According to PBEsol, BaMnRhP2 (space group I-4m2, tetragonal) has an elastic constant C33 of 109.5 GPa, an elastic constant C44 of 46.20 GPa, a Poisson's ratio (Hill average) of 0.256, a longitudinal speed of sound in a polycrystal of 5.115 km/s, a transverse speed of sound in a polycrystal of 2.929 km/s and an elastic Debye temperature of 366.1 K.
According to PBEsol, HfTa2Al2 (space group P4/mbm, tetragonal) has an elastic constant C33 of 234.2 GPa, an elastic constant C44 of 129.0 GPa, a Poisson's ratio (Hill average) of 0.236, a longitudinal speed of sound in a polycrystal of 5.122 km/s, a transverse speed of sound in a polycrystal of 3.013 km/s and an elastic Debye temperature of 383.9 K.
According to HSE06, Ru2CoAl3 (space group I4/mmm, tetragonal) has an elastic constant C33 of 393.9 GPa, an elastic constant C44 of 134.1 GPa and a Poisson's ratio (Hill average) of 0.240.
At the PBEsol level, Sc4ZrNi5 (space group P4/mmm) shows an elastic constant C33 of 195.1 GPa, an elastic constant C44 of 49.53 GPa, a Poisson's ratio (Hill average) of 0.323, a longitudinal speed of sound in a polycrystal of 5.476 km/s, a transverse speed of sound in a polycrystal of 2.802 km/s and an elastic Debye temperature of 375.9 K.
At the PBEsol level, Zr8Sn (space group I4/mmm, tetragonal) shows an elastic constant C33 of 123.3 GPa, an elastic constant C44 of 63.42 GPa, a Poisson's ratio (Hill average) of 0.334, a longitudinal speed of sound in a polycrystal of 4.661 km/s, a transverse speed of sound in a polycrystal of 2.328 km/s and an elastic Debye temperature of 277.6 K.
According to HSE06, LaRhGa4Si2 (space group P4/mmm) has an elastic constant C33 of 151.2 GPa, an elastic constant C44 of 54.22 GPa, a Poisson's ratio (Hill average) of 0.327, a longitudinal speed of sound in a polycrystal of 4.840 km/s, a transverse speed of sound in a polycrystal of 2.455 km/s and an elastic Debye temperature of 311.0 K.
According to PBEsol, HfFeNiSi2 (space group I-4m2, tetragonal) has an elastic constant C33 of 338.2 GPa, an elastic constant C44 of 112.2 GPa, a Poisson's ratio (Hill average) of 0.275, a longitudinal speed of sound in a polycrystal of 6.205 km/s, a transverse speed of sound in a polycrystal of 3.457 km/s and an elastic Debye temperature of 485.4 K.
According to PBEsol, CaVGe3 (space group P6_3/mmc, hexagonal) has an elastic constant C33 of 157.8 GPa, an elastic constant C44 of 60.36 GPa, a Poisson's ratio (Hill average) of 0.262, a longitudinal speed of sound in a polycrystal of 5.414 km/s, a transverse speed of sound in a polycrystal of 3.073 km/s and an elastic Debye temperature of 386.6 K.
At the PBEsol level, Ta3Nb4Co6 (space group R-3m, rhombohedral) shows an elastic constant C33 of 406.1 GPa, an elastic constant C44 of 89.11 GPa, a Poisson's ratio (Hill average) of 0.297, a longitudinal speed of sound in a polycrystal of 5.770 km/s, a transverse speed of sound in a polycrystal of 3.102 km/s and an elastic Debye temperature of 429.4 K.
At the PBEsol level, ordered Ta0.5Nb0.5C (space group I4_1/amd, tetragonal) shows an elastic constant C33 of 758.5 GPa, an elastic constant C44 of 183.5 GPa, a Poisson's ratio (Hill average) of 0.219, a longitudinal speed of sound in a polycrystal of 7.543 km/s, a transverse speed of sound in a polycrystal of 4.526 km/s and an elastic Debye temperature of 670.6 K.
At the PBEsol level, Au2Ni3Sn2 (space group R-3m, rhombohedral) shows an elastic constant C33 of 217.9 GPa, an elastic constant C44 of 29.07 GPa, a Poisson's ratio (Hill average) of 0.383, a longitudinal speed of sound in a polycrystal of 4.024 km/s, a transverse speed of sound in a polycrystal of 1.750 km/s and an elastic Debye temperature of 236.4 K.
At the HSE06 level, CaYAsS (space group R3m, rhombohedral) shows an elastic constant C33 of 112.8 GPa, an elastic constant C44 of 49.49 GPa, a Poisson's ratio (Hill average) of 0.216, a longitudinal speed of sound in a polycrystal of 5.583 km/s, a transverse speed of sound in a polycrystal of 3.359 km/s and an elastic Debye temperature of 382.2 K.
At the r2SCAN level, ordered CdSe0.5Te0.5 (space group I-42d, tetragonal) shows an elastic constant C33 of 57.52 GPa, an elastic constant C44 of 21.40 GPa, a Poisson's ratio (Hill average) of 0.355, a longitudinal speed of sound in a polycrystal of 3.420 km/s, a transverse speed of sound in a polycrystal of 1.619 km/s and an elastic Debye temperature of 171.0 K.
At the PBEsol level, LaPdNiGe2 (space group P4/nmm) shows an elastic constant C33 of 184.2 GPa, an elastic constant C44 of 70.44 GPa, a Poisson's ratio (Hill average) of 0.322, a longitudinal speed of sound in a polycrystal of 4.756 km/s, a transverse speed of sound in a polycrystal of 2.439 km/s and an elastic Debye temperature of 312.6 K.
According to PBEsol, TlHgInBr6 (space group P312, trigonal) has an elastic constant C33 of 15.93 GPa, an elastic constant C44 of 7.09 GPa, a highest zone-centre vibration of the computed cell of 172.7 cm⁻¹, a Poisson's ratio (Hill average) of 0.370, a longitudinal speed of sound in a polycrystal of 2.127 km/s and a transverse speed of sound in a polycrystal of 0.966 km/s.
At the PBEsol level, Ni2Au3CuSn6 (space group P-31m, trigonal) shows an elastic constant C33 of 186.2 GPa, an elastic constant C44 of 55.27 GPa, a Poisson's ratio (Hill average) of 0.330, a longitudinal speed of sound in a polycrystal of 3.890 km/s, a transverse speed of sound in a polycrystal of 1.962 km/s and an elastic Debye temperature of 243.2 K.